DFT results

With MACE-MPA-0 (machine-learned potential), we obtain for Ga3 P1 Sb2 [#21] a ΔE vs. I$\bar{4}$m2 order of -11.43 meV per atom.
With DFT-PBEsol, we obtain for As2 In3 P1 [#20] a ΔE vs. I$\bar{4}$m2 order of -1.636 meV per atom.
Calculations on GeScBiTe4 [Cmme] with hybrid DFT (HSE06) (remark: doubtful: it includes the strain energy of another functional's geometry) yield a ΔE vs. I$\bar{4}$m2 order of -7.263 meV per atom.
With DFT (r2SCAN), we obtain for the titanium molybdenum nitride TiMoN [#74] (remark: doubtful: it includes the strain energy of another functional's geometry) a ΔE vs. I$\bar{4}$m2 order of -7.847 meV per atom.